DFT results

r2SCAN meta-GGA run on LaSi2 (C2/m, no. 12) finished: perceptual lightness L* = 74, CIELAB a* = -1, color parameter b* = 1, CIELAB chroma = 1
r2SCAN meta-GGA run on Au6CaGe2 (P4/mmm, no. 123) finished: bandwidth of hyperbolic dispersion = 0.00 eV, average interband ε₂ between 800 and 2500 nm = 30